Computed values

optB86b-vdW predicts that a two-dimensional structure of S$_{2}$Ti (space group P$\bar{3}$m1, no. 164) (1L) has a vacuum work function of 5.87 eV.